Simulation summary

- bare silicon (001) surface with a 2×1 reconstruction, band of the antisymmetric Si-Cl stretch of Cl bonded to Si (one mode per cell) at the reacting site after the step SiH2Cl2(g) → SiHCl2* + H* (at the two atoms of one dimer (bare Si and bare Si)), cell area 2.4 nm²: rev-vdW-DF2 (remark: not checked against measurements; the product may have lower forms) IR intensity per cell with the field normal to the surface 0.1 km/mol